Simulation summary

r²SCAN gives Ge at the Σ5 symmetric tilt grain boundary with [001] tilt axis and (210) GB plane in bcc Mo (one impurity atom per 0.89 nm²) (remark: only its sign was checked against measurements) a free-surface minus interface segregation energy per solute atom (Rice-Wang, negative = embrittling), with the most stable site on either fracture surface of -1.27 eV and a change in the Griffith work of interfacial separation due to the solute (most stable site on either fracture surface) of -0.23 J/m^2.

GGA-PBEsol predicts that grain-boundary Mg in fcc Cu (Σ17 symmetric tilt, (410) plane, [001] axis) (one impurity atom per 0.79 nm²) (remark: only its sign in r2SCAN was checked against measurements) has a free-surface minus interface segregation energy per solute atom (Rice-Wang, negative = embrittling), with the most stable site on either fracture surface of 0.04 eV.